Calculated properties

r2SCANh predicts that rhombohedral Ca2TiSnO6 (#146) has a magnetic moment per atom of 0.00 Bohr magnetons per atom.
r2SCAN+rVV10 predicts that orthorhombic CsAuBiAs (#36) has a bulk modulus B_0 of 23 GPa.
GGA-PBE predicts that hexagonal Mg2CoNi3 (#194) has a density of 5.94 g/cm3, an energy relative to competing phases of 10 meV atom⁻¹, an E_coh of 3.88 eV/atom and a DOS at the Fermi level of 0.72 per eV per atom.
r2SCAN+U+rVV10 gives monoclinic Mn4AsCl5 (#12) a calculated smallest valence-to-conduction band separation at the same k-point of 2.42 eV.
r²SCAN gives tetragonal Al2VO4 (#91) a density of 4.22 g/cm3, an energy relative to competing phases of 35 meV atom⁻¹ and an E_coh of 6.31 eV/atom.
r2SCAN+rVV10 gives Nb2AlC (R-3m) a density of 6.33 g/cm3, an E_coh of 6.74 eV/atom and a DOS at the Fermi level of 0.572 per eV per atom. In experiments on Nb2AlC (P63/mmc), the density is 6.34 g/cm³ (polycrystal).
r2SCAN+rVV10 gives tetragonal RbMn2CuAs2 (#139) a highest magnetic moment on any atom of 4.04 μ_B, a magnetization of 0.00 T and a magnetic energy difference ΔE = E_other − E_FM (lowest-energy other order) of -390 meV per magnetic atom.
r²SCAN predicts that orthorhombic Sc3NiAl5 (#74) has a bulk modulus B_0 of 104 GPa.
HSE06, on r2SCAN+rVV10's cells gives orthorhombic Rb4CuAlTe4 (#23) a pressure derivative of the HSE06 energy gap of 175.7 meV per GPa.
r²SCAN gives EuCoO3 perovskite a V/N of 10.5 Å^3/atom.
r2SCAN+rVV10 gives Rb3MgH5 (I4/mcm) a density of 2.56 g/cm3, an energy relative to competing phases of 20 meV atom⁻¹ and an E_coh of 2.09 eV/atom.
r²SCAN predicts that orthorhombic Ta3MoB4 (#25) has a bulk modulus B_0 of 306 GPa.
GGA-PBE predicts that tetragonal BaMnNiAs2 (#129) (transition: Néel) has an energy of the spin-disordered state relative to the magnetically ordered state of 203 meV per spin, a ratio of spin-disordered to spin-ordered local moment magnitude of 99 % and a pressure of the spin-disordered paramagnetic state relative to the magnetically ordered state of 0.2 GPa.
r²SCAN predicts that tetragonal Rb2TcOF4 (#123) has a highest magnetic moment on any atom of 1.45 μ_B, a magnetization of 0.00 T and a magnetic energy difference ΔE = E_other − E_FM (lowest-energy other order) of -432 meV per magnetic atom.
r²SCAN gives orthorhombic CuCo2S3 (#20) a highest magnetic moment on any atom of 2.09 μ_B, a magnetization of 0.00 T, a magnitude of the spin polarization at the Fermi level of 0.0 % and a magnetic energy difference ΔE = E_other − E_FM (lowest-energy other order) of -67 meV per magnetic atom.
r2SCAN+U gives monoclinic Y5Mo2O12 (#12) a density of 5.49 g/cm3 and an energy relative to competing phases of 0 meV atom⁻¹.